SCAN predicts that SiGe7 (space group P-43m) has a highest zone-centre vibration of the computed cell of 387.1 cm⁻¹ and an energy of mixing from Ge and Si in the Fd-3m structure of 9.751 meV/atom.
PET-OMAD-S (machine-learned potential) gives rocksalt YSe a highest zone-centre vibration of the computed cell of 209.5 cm⁻¹.
PBEsol gives CaBrCl (space group P2/m) a highest zone-centre vibration of the computed cell of 230.7 cm⁻¹ and an energy of mixing from CaBr2 and CaCl2 in the Pnnm structure of 3.638 meV/atom.
r2SCAN predicts that Lu4SO5 (space group C2) has a highest zone-centre vibration of the computed cell of 602.2 cm⁻¹ and an energy of mixing from Lu2S3 and Lu2O3 in the R-3c structure of 84.41 meV/atom.
PBE+D3 gives alpha-cristobalite-like CO2 (space group P41212) a highest zone-centre vibration of the computed cell of 1230 cm⁻¹.
PBE predicts that zincblende ZnS (space group F-43m) has a highest zone-centre vibration of the computed cell of 309.3 cm⁻¹.
PET-OMat-S (machine-learned potential) predicts that TiV2WO10 (space group Pmn21) has a highest zone-centre vibration of the computed cell of 971.0 cm⁻¹.
r2SCAN predicts that Cs8N2BrCl (space group F-43m) has a highest zone-centre vibration of the computed cell of 221.7 cm⁻¹.
rev-vdW-DF2 predicts that SnGeSe2 (space group P4/mmm) has a highest zone-centre vibration of the computed cell of 118.4 cm⁻¹.
PET-OMAD-S+D3(BJ) (machine-learned potential) predicts that Cs12Bi3Sb (space group Pm-3m) has a highest zone-centre vibration of the computed cell of 78.98 cm⁻¹.
PET-MAD-S 1.6 (machine-learned potential) gives Hf2W3Ti3Si8 (space group Pmm2) (remark: doubtful: it relaxed to a cell whose proportions differ from the given one's by over 8%) a highest zone-centre vibration of the computed cell of 416.9 cm⁻¹.
MACE-MPA-0 (machine-learned potential) predicts that PaS2 (space group Fm-3m) has a highest zone-centre vibration of the computed cell of 285.3 cm⁻¹.
PET-OMAD-S (machine-learned potential) predicts that KNa3Cu4Mo4N8 (space group I-4m2) has a highest zone-centre vibration of the computed cell of 531.1 cm⁻¹.
PET-OMat-S (machine-learned potential) gives Ga2Sb2SeSTe4 (space group Imm2) a highest zone-centre vibration of the computed cell of 182.3 cm⁻¹.
PBE gives In6As2PSb3 (space group P31m) a highest zone-centre vibration of the computed cell of 281.5 cm⁻¹ and an energy of mixing from In2PSb and In2AsSb in the P3m1 structure of -0.907 meV/atom.
LDA gives Al2GaB3N3P3 (space group P-62m) a highest zone-centre vibration of the computed cell of 1018 cm⁻¹ and an energy of mixing from AlBNP and GaBNP in the P-6m2 structure of -1.331 meV/atom.
PW91 predicts that antiperovskite Rb3AuO has a highest zone-centre vibration of the computed cell of 157.8 cm⁻¹.
PBEsol predicts that CaPbZrTiO6 (space group Pm) has a highest zone-centre vibration of the computed cell of 755.9 cm⁻¹ and a hole mass (harmonic mean over directions) of 2.331 m_e.
SevenNet-l3i5 (machine-learned potential) predicts that La3LuO4Cl4 (space group I4mm) has a highest zone-centre vibration of the computed cell of 552.2 cm⁻¹.
PBEsol gives AlGaN2 (space group P4/mmm) a highest zone-centre vibration of the computed cell of 641.2 cm⁻¹ and an energy of mixing from AlN and GaN in the Fm-3m structure of 35.84 meV/atom.
PBEsol predicts that KRbCrF6 (space group F-43m) has a highest zone-centre vibration of the computed cell of 607.8 cm⁻¹, a largest spin moment on one atom of 1.884 μB and an energy of mixing from Rb2CrF6 and K2CrF6 in the Fm-3m structure of 2.930 meV/atom.
PBEsol gives Si4GeC3 (space group P-43m) a highest zone-centre vibration of the computed cell of 650.3 cm⁻¹ and an energy of mixing from SiC and SiGe in the F-43m structure of 388.9 meV/atom.
PET-MAD-S 1.6 (machine-learned potential) gives In3Ga3AlBN8 (space group Cm) a highest zone-centre vibration of the computed cell of 1030 cm⁻¹.
r2SCAN gives Sn3Si2GeO12 (space group P2) a highest zone-centre vibration of the computed cell of 1033 cm⁻¹.